First-principles data

GeKSb (P3m1, no. 156) was studied in HSE06, where its calculated band gap equals 0.59 eV.
Within GW (G₀W₀@HSE06), AlN3Sc2 (Immm, no. 71) (P = 5 GPa) is found to have a calculated band gap of 1.79 eV.
Within HISS, GePb2SSe2 (Imm2, no. 44) is found to have a calculated band gap of 0.93 eV.
Ba4Ga3Si5 (P3m1, no. 156) was studied in PET-OMat-S (machine-learned potential), where its formation energy equals -0.42 eV per atom.